First-principles data

freestanding (100)-oriented cubic Fm-3m ZrO2 thin film with a thickness of 5 cation layers, bare, held to its symmetry
functional: r2SCAN+rVV10
remark: not checked against measurements; keeps its phase only while its symmetry is held
d_1,2 (cation layers numbered from the surface, mean of both surfaces): 2.615 Å
d_2,3 (cation layers numbered from the surface, mean of both surfaces): 2.561 Å

a free-standing (100) film of 6 cation layers cut from rutile (P42/mnm) TiO2, 2×2 cell, with 3 HCl taken up on each face per 54 Å² cell
functional: r2SCAN+rVV10
remark: not checked against measurements; sensitive to the arrangement of H
d_1,2 (cation layers numbered from the higher-E_vac surface): 2.305 Å
d_2,3 (cation layers numbered from the higher-E_vac surface): 2.308 Å
d_3,4 (cation layers numbered from the higher-E_vac surface): 2.297 Å
d_4,5 (cation layers numbered from the higher-E_vac surface): 2.310 Å
d_5,6 (cation layers numbered from the higher-E_vac surface): 2.304 Å

substrate-free Hf0.5Zr0.5O2 film with a thickness of 6 cation layers, cut parallel to the (100) plane of the polar Pca21 crystal, polar axis c, Hf and Zr in alternate planes, with 2 H2O taken up on each face per 26 Å² cell
functional: r2SCAN+rVV10
remark: not checked against measurements
separation of cation layers 1 and 2 (layer 1 at the face with positive polarization charge): 2.647 Å
separation of cation layers 2 and 3 (layer 1 at the face with positive polarization charge): 2.628 Å
separation of cation layers 3 and 4 (layer 1 at the face with positive polarization charge): 2.626 Å
separation of cation layers 4 and 5 (layer 1 at the face with positive polarization charge): 2.624 Å
separation of cation layers 5 and 6 (layer 1 at the face with positive polarization charge): 2.632 Å

substrate-free HfO2 film 6 cation layers thick, cut parallel to the (100) plane of the monoclinic P21/c crystal, with 1 NH3 taken up on each face per 27 Å² cell
functional: r2SCAN+rVV10
remark: not checked against measurements
d_1,2 (cation layers numbered from the surface, mean of both surfaces): 2.204 Å
d_2,3 (cation layers numbered from the surface, mean of both surfaces): 2.783 Å
d_3,4 (cation layers numbered from the surface, mean of both surfaces): 2.230 Å

freestanding (110)-oriented rutile GeO2 (P42/mnm) film 4 cation layers thick, 2×1 cell, with 1 NH3 taken up on each face per 36 Å² cell
functional: r2SCAN+rVV10
remark: not checked against measurements
d_1,2 (cation layers numbered from the surface, mean of both surfaces): 3.131 Å
d_2,3 (cation layers numbered from the surface, mean of both surfaces): 3.129 Å

a free-standing (110) film of 16 cation layers cut from rock salt (Fm-3m) ZnO, bare
functional: r2SCAN+rVV10
remark: not checked against measurements
d_1,2 (cation layers numbered from the surface, mean of both surfaces): 1.289 Å
d_2,3 (cation layers numbered from the surface, mean of both surfaces): 1.638 Å
d_3,4 (cation layers numbered from the surface, mean of both surfaces): 1.450 Å
d_4,5 (cation layers numbered from the surface, mean of both surfaces): 1.533 Å
d_5,6 (cation layers numbered from the surface, mean of both surfaces): 1.492 Å
d_6,7 (cation layers numbered from the surface, mean of both surfaces): 1.512 Å

isolated GaN(0001) slab of 4 cation planes built from the P6_3mc wurtzite phase, 2×2 cell, with 3 × (OH⁻ added on the positive face and H⁺ added on the negative face) per 35 Å² cell
functional: r2SCAN+rVV10
remark: not checked against measurements
separation of cation layers 1 and 2 (layer 1 at the face with positive polarization charge): 2.812 Å
separation of cation layers 2 and 3 (layer 1 at the face with positive polarization charge): 2.586 Å
separation of cation layers 3 and 4 (layer 1 at the face with positive polarization charge): 2.599 Å

a free-standing (001) film of 6 cation layers cut from θ (C2/m) Al2O3, indexed on a 11.8 × 2.9 × 5.6 Å cell, at +2% biaxial strain, bare
functional: r2SCAN+rVV10
remark: not checked against measurements
d_1,2 (cation layers numbered from the surface, mean of both surfaces): 2.893 Å
d_2,3 (cation layers numbered from the surface, mean of both surfaces): 2.815 Å
d_3,4 (cation layers numbered from the surface, mean of both surfaces): 2.563 Å